lithium yttrium tungstate in P2/c, No. 13, point defect W(Y)[0], 48-atom supercell, elemental reference states | PBEsol | E_f: 6.99 eV
MnTiO4 in P2_1/c, No. 14, point defect v(Mn)[0], 36-atom supercell, elemental reference states | r²SCAN | E_f: 11.50 eV